compound; system; theory; remark; result
CHC adlayer on the Al/Sc-terminated Al3Sc(111) surface; lateral cell area: 1.16 nm²; r2SCAN+rVV10//rev-vdW-DF2; "not checked against measurements; the surface itself rearranges; at best metastable in rev-vdW-DF2; lies above a mixture of thinner and denser layers in rev-vdW-DF2; may be far too high, as forms that rebuild the surface were set aside"; adsorbate formation energy averaged over the layer, 7.7 nm⁻², with chemical potentials set by CH4(g) and H2(g) 3.70 eV
an adlayer of atomic F on Si-terminated NbSi2(10-12); 1.53 nm² cell; RPBE//rev-vdW-DF2; "not checked against measurements; the surface itself rearranges"; "adlayer formation energy per adsorbate at 7.8/nm², with gas-phase F2 as the reference state -3.70 eV; adlayer formation energy per adsorbate at 9.8/nm², with gas-phase F2 as the reference state -3.65 eV; adlayer formation energy per adsorbate at 11.7/nm², with gas-phase F2 as the reference state -3.60 eV; adlayer formation energy per adsorbate at 13.7/nm², with gas-phase F2 as the reference state -3.58 eV"
Mo/N-terminated β-Mo2N(001) covered with atomic iodine; lateral cell area: 1.08 nm²; RPBE//rev-vdW-DF2; not checked against measurements; "adlayer formation energy per adsorbate at 0.9/nm², with gas-phase I2 as the reference state -2.06 eV; adlayer formation energy per adsorbate at 1.9/nm², with gas-phase I2 as the reference state -2.06 eV; adlayer formation energy per adsorbate at 2.8/nm², with gas-phase I2 as the reference state -1.97 eV; adlayer formation energy per adsorbate at 3.7/nm², with gas-phase I2 as the reference state -1.92 eV; adlayer formation energy per adsorbate at 4.6/nm², with gas-phase I2 as the reference state -1.85 eV; adlayer formation energy per adsorbate at 5.6/nm², with gas-phase I2 as the reference state -1.79 eV"
N adlayer on the mixed Al/Ni-terminated NiAl(110) surface; lateral cell area: 0.94 nm²; optB88-vdW//rev-vdW-DF2; "not checked against measurements; the surface itself rearranges; at best metastable in rev-vdW-DF2"; "adlayer formation energy per adsorbate at 12.8/nm², with gas-phase N2 as the reference state -0.14 eV; adlayer formation energy per adsorbate at 13.8/nm², with gas-phase N2 as the reference state -0.06 eV"
atomic Mo adlayer on Si-terminated Mo5Si3(110); lateral cell area: 1.01 nm²; RPBE//rev-vdW-DF2; "not checked against measurements; at best metastable in rev-vdW-DF2; lies above a mixture of thinner and denser layers in rev-vdW-DF2"; E_f per adsorbate at 15.9 nm⁻² (average, referenced to bulk Mo) 0.64 eV
an adlayer of OH on Mo(321); 1.11 nm² cell; rev-vdW-DF2; at best metastable in rev-vdW-DF2; adsorbate formation energy averaged over the layer, 16.2 nm⁻², with chemical potentials set by H2O(g) and H2(g) -1.25 eV
an adlayer of acac on Al/Ir-terminated IrAl(110); 1.79 nm² cell, acac: acetylacetonate; RPBE//rev-vdW-DF2; not checked against measurements; "integral formation energy per adsorbate at 0.6 nm⁻² coverage, vs. CH4(g), H2O(g) and H2(g) 6.27 eV; integral formation energy per adsorbate at 1.1 nm⁻² coverage, vs. CH4(g), H2O(g) and H2(g) 6.28 eV; integral formation energy per adsorbate at 1.7 nm⁻² coverage, vs. CH4(g), H2O(g) and H2(g) 6.42 eV; integral formation energy per adsorbate at 2.2 nm⁻² coverage, vs. CH4(g), H2O(g) and H2(g) 6.41 eV; integral formation energy per adsorbate at 2.8 nm⁻² coverage, vs. CH4(g), H2O(g) and H2(g) 6.56 eV; integral formation energy per adsorbate at 3.4 nm⁻² coverage, vs. CH4(g), H2O(g) and H2(g) 6.78 eV"
an adlayer of acac on Rh(211); 1.78 nm² cell, acac: acetylacetonate; rev-vdW-DF2; not checked against measurements; integral formation energy per adsorbate at 3.9 nm⁻² coverage, vs. CH4(g), H2O(g) and H2(g) 4.65 eV
an adlayer of N(CH3)2 on Si-terminated NiSi2(111); 1.15 nm² cell; RPBE//rev-vdW-DF2; not checked against measurements; integral formation energy per adsorbate at 6.1 nm⁻² coverage, vs. CH4(g), NH3(g) and H2(g) 3.10 eV
Ru(10-11) surface with a cyclopentadienyl adlayer; lateral cell area: 0.93 nm²; rev-vdW-DF2; "not checked against measurements; a forced packing, past saturation"; adsorbate formation energy averaged over the layer, 4.3 nm⁻², with chemical potentials set by CH4(g) and H2(g) 4.48 eV
atomic titanium adsorbed as a layer on Si/Ti-terminated Ti5Si3(0001); lateral cell area: 1.44 nm²; optB88-vdW//rev-vdW-DF2; not checked against measurements; E_f per adsorbate at 0.7 nm⁻² (average, referenced to bulk Ti) 0.03 eV
P adlayer on the mixed Co/Si-terminated CoSi2(110) surface; lateral cell area: 1.21 nm²; rev-vdW-DF2; "not checked against measurements; at best metastable in rev-vdW-DF2; lies above a mixture of thinner and denser layers in rev-vdW-DF2"; adsorbate formation energy averaged over the layer, 15.7 nm⁻², with chemical potentials set by PH3(g) and H2(g) -0.49 eV
an adlayer of atomic P on Ir(111); 1.03 nm² cell; RPBE//rev-vdW-DF2; "the surface itself rearranges; at best metastable in rev-vdW-DF2"; adsorbate formation energy averaged over the layer, 16.5 nm⁻², with chemical potentials set by PH3(g) and H2(g) -0.43 eV
adlayer of NH2 on the Si-terminated (111) surface of C54 TiSi2; lateral cell area: 1.36 nm²; r2SCAN+rVV10//rev-vdW-DF2; "not checked against measurements; the surface itself rearranges; may be far too high, as forms that rebuild the surface were set aside"; "adsorbate formation energy averaged over the layer, 11.7 nm⁻², with chemical potentials set by NH3(g) and H2(g) -0.51 eV; adsorbate formation energy averaged over the layer, 13.2 nm⁻², with chemical potentials set by NH3(g) and H2(g) -0.45 eV; adsorbate formation energy averaged over the layer, 15.4 nm⁻², with chemical potentials set by NH3(g) and H2(g) -0.27 eV"
adlayer of Me-amd on Al-terminated RuAl(100); 1.07 nm² cell, Me-amd: N,N'-dimethylacetamidinate; RPBE//rev-vdW-DF2; not checked against measurements; "integral formation energy per adsorbate at 0.9 nm⁻² coverage, vs. CH4(g), NH3(g) and H2(g) 3.80 eV; integral formation energy per adsorbate at 1.9 nm⁻² coverage, vs. CH4(g), NH3(g) and H2(g) 3.93 eV; integral formation energy per adsorbate at 2.8 nm⁻² coverage, vs. CH4(g), NH3(g) and H2(g) 4.13 eV; integral formation energy per adsorbate at 3.7 nm⁻² coverage, vs. CH4(g), NH3(g) and H2(g) 4.76 eV"
EtCp/Ni(111); lateral cell area: 1.32 nm²; rev-vdW-DF2; not checked against measurements; "adsorbate formation energy averaged over the layer, 0.8 nm⁻², with chemical potentials set by CH4(g) and H2(g) 5.16 eV; adsorbate formation energy averaged over the layer, 1.5 nm⁻², with chemical potentials set by CH4(g) and H2(g) 5.24 eV; adsorbate formation energy averaged over the layer, 2.3 nm⁻², with chemical potentials set by CH4(g) and H2(g) 5.30 eV; adsorbate formation energy averaged over the layer, 3.0 nm⁻², with chemical potentials set by CH4(g) and H2(g) 5.52 eV"
CH3C-covered Si-terminated tetragonal WSi2(112); lateral cell area: 1.24 nm²; rev-vdW-DF2; not checked against measurements; "adsorbate formation energy averaged over the layer, 0.8 nm⁻², with chemical potentials set by CH4(g) and H2(g) 1.34 eV; adsorbate formation energy averaged over the layer, 3.2 nm⁻², with chemical potentials set by CH4(g) and H2(g) 1.40 eV; adsorbate formation energy averaged over the layer, 4.8 nm⁻², with chemical potentials set by CH4(g) and H2(g) 1.57 eV"
an adlayer of CN on Si-terminated Mo3Si(110); 1.35 nm² cell; r2SCAN+rVV10//rev-vdW-DF2; "not checked against measurements; the surface itself rearranges; at best metastable in rev-vdW-DF2"; "integral formation energy per adsorbate at 11.8 nm⁻² coverage, vs. CH4(g), NH3(g) and H2(g) 3.19 eV; integral formation energy per adsorbate at 12.6 nm⁻² coverage, vs. CH4(g), NH3(g) and H2(g) 3.23 eV; integral formation energy per adsorbate at 14.8 nm⁻² coverage, vs. CH4(g), NH3(g) and H2(g) 3.51 eV"
Si-terminated ZrSi2(021) surface with an adsorbed layer of atomic zirconium (lattice constants c < a < b); lateral cell area: 0.92 nm²; rev-vdW-DF2; not checked against measurements; "E_f per adsorbate at 1.1 nm⁻² (average, referenced to bulk Zr) -0.42 eV; E_f per adsorbate at 9.8 nm⁻² (average, referenced to bulk Zr) -0.27 eV"
an adlayer of atomic F on Ni-terminated δ-Ni2Si(100) (axes b < a < c); 1.05 nm² cell; rev-vdW-DF2; "not checked against measurements; the surface itself rearranges; at best metastable in rev-vdW-DF2; may be far too high, as forms that rebuild the surface were set aside"; adlayer formation energy per adsorbate at 13.4/nm², with gas-phase F2 as the reference state -3.18 eV
SiCl-covered Si-terminated tetragonal MoSi2(112); lateral cell area: 1.24 nm²; optB88-vdW//rev-vdW-DF2; not checked against measurements; "integral formation energy per adsorbate at 0.8 nm⁻² coverage, vs. SiH4(g), HCl(g) and H2(g) -0.98 eV; integral formation energy per adsorbate at 9.7 nm⁻² coverage, vs. SiH4(g), HCl(g) and H2(g) -1.03 eV"
CH3O adlayer on the Ni/Si-terminated NiSi(111) surface; lateral cell area: 1.16 nm²; r2SCAN+rVV10//rev-vdW-DF2; "not checked against measurements; may be far too high, as forms that rebuild the surface were set aside"; integral formation energy per adsorbate at 10.4 nm⁻² coverage, vs. CH4(g), H2O(g) and H2(g) 0.43 eV
NH/PtSi(011), Si-terminated (axes b < a < c); lateral cell area: 1.58 nm²; r2SCAN+rVV10//rev-vdW-DF2; "not checked against measurements; the surface itself rearranges; lies above a mixture of thinner and denser layers in rev-vdW-DF2"; "adsorbate formation energy averaged over the layer, 5.1 nm⁻², with chemical potentials set by NH3(g) and H2(g) 0.26 eV; adsorbate formation energy averaged over the layer, 10.8 nm⁻², with chemical potentials set by NH3(g) and H2(g) 0.49 eV"
I/Cu(111) adlayer system with atomic I; lateral cell area: 0.9 nm²; rev-vdW-DF2; -; adlayer formation energy per adsorbate at 7.8/nm², with gas-phase I2 as the reference state -1.38 eV
adlayer of Al(CH3) on the Al-terminated (110) surface of Al3Ta; lateral cell area: 1.4 nm²; r2SCAN+rVV10//rev-vdW-DF2; not checked against measurements; adsorbate formation energy averaged over the layer, 12.2 nm⁻², with chemical potentials set by Al(s), CH4(g) and H2(g) 0.73 eV
an adlayer of Cp on Al-terminated γ-TiAl(110); 1.83 nm² cell; RPBE//rev-vdW-DF2; "not checked against measurements; the surface itself rearranges; at best metastable in rev-vdW-DF2; a forced packing, past saturation"; adsorbate formation energy averaged over the layer, 5.5 nm⁻², with chemical potentials set by CH4(g) and H2(g) 7.94 eV
adlayer of ScCp on Sc/Si-terminated ScSi(010) (axes c < a < b); lateral cell area: 1.16 nm²; r2SCAN+rVV10//rev-vdW-DF2; "not checked against measurements; may be too high, as it was run without spin"; "adsorbate formation energy averaged over the layer, 3.4 nm⁻², with chemical potentials set by Sc(s), CH4(g) and H2(g) 4.43 eV; adsorbate formation energy averaged over the layer, 4.3 nm⁻², with chemical potentials set by Sc(s), CH4(g) and H2(g) 4.47 eV"
adlayer of CH3CH(CH3)O on the Al-terminated (110) surface of Al3Ti; lateral cell area: 1.4 nm²; optB88-vdW//rev-vdW-DF2; not checked against measurements; "integral formation energy per adsorbate at 0.7 nm⁻² coverage, vs. CH4(g), H2O(g) and H2(g) 0.43 eV; integral formation energy per adsorbate at 1.4 nm⁻² coverage, vs. CH4(g), H2O(g) and H2(g) 0.41 eV; integral formation energy per adsorbate at 2.9 nm⁻² coverage, vs. CH4(g), H2O(g) and H2(g) 0.41 eV; integral formation energy per adsorbate at 3.6 nm⁻² coverage, vs. CH4(g), H2O(g) and H2(g) 0.39 eV; integral formation energy per adsorbate at 4.3 nm⁻² coverage, vs. CH4(g), H2O(g) and H2(g) 0.45 eV; integral formation energy per adsorbate at 5.0 nm⁻² coverage, vs. CH4(g), H2O(g) and H2(g) 0.66 eV"
NH adlayer on the Co/Si-terminated CoSi(100) surface; lateral cell area: 1.17 nm²; rev-vdW-DF2; not checked against measurements; "adsorbate formation energy averaged over the layer, 0.9 nm⁻², with chemical potentials set by NH3(g) and H2(g) -0.11 eV; adsorbate formation energy averaged over the layer, 3.4 nm⁻², with chemical potentials set by NH3(g) and H2(g) -0.02 eV; adsorbate formation energy averaged over the layer, 5.1 nm⁻², with chemical potentials set by NH3(g) and H2(g) 0.02 eV; adsorbate formation energy averaged over the layer, 6.8 nm⁻², with chemical potentials set by NH3(g) and H2(g) 0.06 eV; adsorbate formation energy averaged over the layer, 10.2 nm⁻², with chemical potentials set by NH3(g) and H2(g) 0.18 eV"
an adlayer of atomic H on Si-terminated IrSi(011) (axes b < a < c); 1.57 nm² cell; optB88-vdW//rev-vdW-DF2; "not checked against measurements; at best metastable in rev-vdW-DF2"; "adlayer formation energy per adsorbate at 20.3/nm², with gas-phase H2 as the reference state -0.16 eV; adlayer formation energy per adsorbate at 22.9/nm², with gas-phase H2 as the reference state -0.07 eV; adlayer formation energy per adsorbate at 23.5/nm², with gas-phase H2 as the reference state -0.04 eV"
N/W(110) adlayer system with atomic N; lateral cell area: 1.14 nm²; rev-vdW-DF2; -; "adlayer formation energy per adsorbate at 0.9/nm², with gas-phase N2 as the reference state -1.93 eV; adlayer formation energy per adsorbate at 5.3/nm², with gas-phase N2 as the reference state -1.98 eV; adlayer formation energy per adsorbate at 7.0/nm², with gas-phase N2 as the reference state -1.96 eV; adlayer formation energy per adsorbate at 8.8/nm², with gas-phase N2 as the reference state -1.81 eV; adlayer formation energy per adsorbate at 10.5/nm², with gas-phase N2 as the reference state -1.63 eV; adlayer formation energy per adsorbate at 12.3/nm², with gas-phase N2 as the reference state -1.46 eV"
CHC-covered Al-terminated θ-CuAl2(001); lateral cell area: 1.46 nm²; RPBE//rev-vdW-DF2; "not checked against measurements; the surface itself rearranges; the thin slab's top layer has slid"; adsorbate formation energy averaged over the layer, 5.5 nm⁻², with chemical potentials set by CH4(g) and H2(g) 3.97 eV